Calculated properties

crystal; symmetry; method; result
monoclinic Tl4As2S5; #8; r2SCAN+rVV10; theoretical band gap 1.21 eV
hexagonal ZrIrSn; #189; r2SCAN, from the Fermi surface; mean plasma frequency 2.82 eV